Calculations on the (100) surface plane of Ni2SrP2 (I4/mmm, no. 139) (7.8-Å-thick slab) with r2SCAN meta-GGA yield a surface energy per unit area of 0.99 J m⁻².
With MACE-MPA-0 (machine-learned potential), we obtain for the (100) surface of In2BiO5 (C2/c) (10.3 Å film) (remark: doubtful: the cells may differ in a second way, such as a distortion that only some of them made, so their differences needn't come from the stated change) a surface energy per unit area of 0.97 J m⁻².
With r2SCAN meta-GGA, we obtain for the (101) surface plane of Nb5SiAs2 (I4/mcm, no. 140) (11.4-Å-thick slab) a surface energy per unit area of 1.84 J m⁻².
With PET-OMAD-S (machine-learned potential), we obtain for the (10-10) surface plane of InAg3Mg2 (P-3m1, no. 164) (12.2-Å-thick slab) a surface energy per unit area of 0.95 J m⁻².
With PET-MAD-S 1.6 (machine-learned potential), we obtain for the (110) surface plane of PdRuSc2 (P4/mmm, no. 123) (6.8-Å-thick slab) a surface energy per unit area of 1.88 J m⁻².
Calculations on the (100) surface plane of AlZr2Si2 (Immm, no. 71) (5.8-Å-thick slab) with HSE06 hybrid DFT (remark: doubtful: it includes the strain energy of another functional's geometry) yield a surface energy per unit area of 1.97 J m⁻².
Calculations on the (110) surface plane of AlTa (I41/amd, no. 141) (11.1-Å-thick slab) with r2SCAN meta-GGA yield a surface energy per unit area of 2.42 J m⁻².
Calculations on the (100) surface plane of AlCu3Ni4 (I4/mmm, no. 139) (9.0-Å-thick slab) with SevenNet-0 (machine-learned potential) yield a surface energy per unit area of 1.75 J m⁻².
Calculations on the (001) surface of Pt5Cu6Zn (Immm) (5.7 Å film) with vdW-DF3-opt2 (remark: doubtful: it includes the strain energy of another functional's geometry) yield a surface energy per unit area of 2.05 J m⁻².
With r2SCAN+SOC, we obtain for the (101) surface plane of Sn2CuLi2 (I41/amd, no. 141) (8.6-Å-thick slab) a surface energy per unit area of 0.75 J m⁻².
With PET-OMAD-S (machine-learned potential), we obtain for the (11-20) surface plane of ZnAuHf4C2 (P-6m2, no. 187) (6.5-Å-thick slab) a surface energy per unit area of 2.08 J m⁻².
With mBEEF, we obtain for the (100) surface plane of GaSrN (P4/nmm, no. 129) (3.8-Å-thick slab) (remark: doubtful: it includes the strain energy of another functional's geometry) a surface energy per unit area of 0.68 J m⁻².
With r2SCAN-L, we obtain for the (110) surface plane of InZnPd2 (Fm-3m, no. 225) (11.1-Å-thick slab) (remark: doubtful: it includes the strain energy of another functional's geometry) a surface energy per unit area of 0.93 J m⁻².
With vdW-DF3-opt1, we obtain for the (110) surface plane of Pt8Zr (I4/mmm, no. 139) (11.9-Å-thick slab) (remark: doubtful: it includes the strain energy of another functional's geometry) a surface energy per unit area of 2.13 J m⁻².
With DFT-LDA, we obtain for the (110) surface plane of ZnPt2Fe (P4/mmm, no. 123) (9.8-Å-thick slab) (remark: doubtful: it includes the strain energy of another functional's geometry) a surface energy per unit area of 2.37 J m⁻².
Calculations on the (001) surface of Mg5ZnGa6 (Immm) (19.0 Å film) with GGA-PBEsol yield a surface energy per unit area of 0.75 J m⁻².
With r2SCAN meta-GGA, we obtain for the (001) surface plane of zirconium disulfide (Fd-3m, no. 227) (5.1-Å-thick slab) a surface energy per unit area of 0.54 J m⁻².
With r2SCAN meta-GGA, we obtain for the (010) surface plane of HgCdSe2 (Cm, no. 8) (4.3-Å-thick slab) a surface energy per unit area of 0.23 J m⁻².
With r2SCAN meta-GGA, we obtain for the (11-20) surface plane of Pt3Ba (R-3m, no. 166) (4.5-Å-thick slab) a surface energy per unit area of 1.38 J m⁻².
With r2SCAN+SOC, we obtain for the (110) surface of YScAuAg (P4mm) (9.7 Å film) a surface energy per unit area of 1.12 J m⁻².
With vdW-DF3-opt1, we obtain for the (10-10) surface plane of Sn2Al3CoSc3 (P-62m, no. 189) (6.0-Å-thick slab) (remark: doubtful: it includes the strain energy of another functional's geometry) a surface energy per unit area of 1.25 J m⁻².
With GAM, we obtain for the (101) surface of Hf4FeSi (P4/mcc) (8.2 Å film) (remark: doubtful: it includes the strain energy of another functional's geometry) a surface energy per unit area of 2.48 J m⁻².
With r2SCAN meta-GGA, we obtain for the (100) surface of V3W2Mo3 (Immm) (6.1 Å film) a surface energy per unit area of 3.52 J m⁻².
With GGA-PBEsol, we obtain for the (0001) surface plane of Pd3Pt3Rh (R-3, no. 148) (9.0-Å-thick slab) a surface energy per unit area of 1.85 J m⁻².